cubic TaRuCoGa (space group F-43m), neutral antisite Co on the Ga sublattice (CoGa), pure-element reservoirs, 32-atom supercell by PBEsol (remark: doubtful) => E_f 1.30 eV
monoclinic Ge2Si5 (space group C2/m) by r²SCAN50 => theoretical largest energy gap near the Fermi level 3.132 eV, theoretical energy separation between the highest filled and lowest empty states 3.132 eV
monoclinic SrMg9Y2 (space group C2/m), Pb substitutional on Mg (PbMg) (site 2 of 3), 1-in-27 replacement by optPBE-vdW => mean density of states in a window of roughly ±0.4 eV centred on EF 0.797 states/eV per atom
TaNb4 (space group I4/m), (001) surface, 4.9 Å film by PBEsol => surface energy σ 2.53 J/m^2
Ti6Bi2P, thin film exposing the (10-10) face, film thickness ~12 Å, plane indexed on the ordered lattice, Zr replacing the outermost Ti atoms by PBEsol => ⟨dNN⟩ 2.575 Å, height difference Δz between the highest and lowest atoms 10.84 Å, separation between a replacement atom and the closest atom in the rest of the thin film 2.613 Å
Rb2NiS2, (010) film, about 11 Å thick (on the ordered crystal's own axes) by r2SCAN => electron affinity (EA) 3.47 eV
monoclinic Co2Ag3Al3 (space group Cm) by PBEsol => V/N 14.0 A^3/atom
orthorhombic Ca2Cu2Ga (space group Immm) by r²SCAN+D3(BJ)-ATM => mean density of states in a window of roughly ±0.2 eV centred on EF 0.440 states/eV per atom
rhombohedral Mg4Au3As (10-10) (space group R-3m), 4.0 Å thin film by PBEsol => workfunction 4.13 eV
CaTaIr (space group P4/nmm), (101) surface, 3.7 Å film by optPBE-vdW => workfunction 3.78 eV
Ca2AgGa3Ge4 (space group C222) by LDA => mean density of states in a window of roughly ±0.4 eV centred on EF 0.321 states/eV per atom
monoclinic SrHOI (space group C2/m), neutral Sr vacancy defect (VSr), 32 atoms per supercell by PBEsol (remark: doubtful: the moment doesn't fit the electron count, so bands are partly filled on this k-mesh) => net spin magnetization integrated over the cell 1.305 Bohr magnetons, maximum site-projected spin moment 0.486 Bohr magnetons
K2LiScCl6 (space group I4/m) by HISS => theoretical VBM–CBM gap 6.27 eV
Ru2B3 (space group P63/mmc) by vdW-DF2 => mean density of states in a window of roughly ±0.4 eV centred on EF 0.248 states/eV per atom
tetragonal SrRuIrSi2 (space group I-4m2), Mo substitutional on Ru (MoRu), 1-in-5 replacement by LDA (remark: doubtful: it includes the strain energy of another functional's geometry) => energy of substitution 1.47 eV
trigonal Pd2Ge (space group P31m), Ag substitutional on Ge (AgGe) (site 2 of 2), 1-in-9 replacement by PBEsol (remark: doubtful) => energy of substitution 1.94 eV
Ga4Al2P3Sb3 (space group Pm), neutral Sb vacancy (next to 2 Al and 2 Ga), 24-atom cell, from the pure elements by SOGGA => E_f 2.50 eV
orthorhombic NiSbO2 (110) (space group C2221), 8.8 Å thin film by PBEsol+DMFT => max. long-lived d moment (PM state) 0.909 Bohr magnetons, largest instantaneous d-shell moment m_inst 1.063 Bohr magnetons
rhombohedral Hf3Nb3Sn2 (space group R-3) by r2SCAN => V/N 20.1 A^3/atom
monoclinic Sc2Te3 (010) (space group P21/m), 8.1 Å thin film by HSE12s => theoretical VBM–CBM gap 1.73 eV
orthorhombic V2Pt3Pd (space group Cmmm) by MACE-MPA-0 (machine-learned potential) => heat of formation -0.45 eV atom⁻¹
orthorhombic ordered PtTe0.5Se1.5 (space group Pmc21) by PBEsol => ρ_calc 9.943 g/cm³, ⟨dNN⟩ 2.541 Å, a 3.851 Å, lattice parameter b 4.998 Å, c-axis lattice parameter 13.10 Å, Te–neighbour distance averaged over the 3 closest atoms 2.671 Å
orthorhombic InGaNSb (100) (space group Pmn21), 9.6 Å thin film by r2SCAN => surface energy σ 0.30 J/m^2
orthorhombic ordered ScGa0.5Al0.5As2 (space group Amm2) by PBEsol => V/N 25.3 A^3/atom
tetragonal Ca5Pd4Ag (110) (space group P4/mmm), 9.9 Å thin film by optB88-vdW => mean density of states in a window of roughly ±0.2 eV centred on EF 0.365 states/eV per atom
tetragonal Hg2SiTe4 (space group I-42m) by LDA (remark: doubtful: it includes the strain energy of another functional's geometry) => heat of formation -0.04 eV atom⁻¹
orthorhombic CaInBr3 (010) (space group Cmcm), 13.8 Å thin film by HLE17 => E_vac − E_VBM 7.10 eV
tetragonal CoPt2Ni (100) (space group I4/mmm), 3.8 Å thin film by PET-OMat-S (machine-learned potential) => surface energy σ 2.09 J/m^2
tetragonal GaP (001) (space group P42/mnm), 3.8 Å thin film by PBEsol+D3 (remark: doubtful: it includes the strain energy of another functional's geometry) => surface energy σ 0.88 J/m^2; vs experiment: GaP (F-43m): surface energy 1.5 J/m² (single crystal, (110) face, indentation bend fracture)
triclinic ordered InP0.5Sb0.5 (space group P1), neutral P vacancy defect (VP) (site 1 of 2), pure-element reservoirs, 36-atom supercell by HSE06 (remark: doubtful: it includes the strain energy of another functional's geometry) => E_f 2.41 eV
tetragonal La2Pt3AgSi4 (space group P-4m2), neutral Si vacancy defect (VSi) (site 2 of 3), pure-element reservoirs, 40-atom supercell by MS1 (remark: doubtful: it includes the strain energy of another functional's geometry) => E_f 2.08 eV
rhombohedral Nb2Mo2O11 (space group R-3m) by r²SCAN+D3(BJ) => V/N 15.4 A^3/atom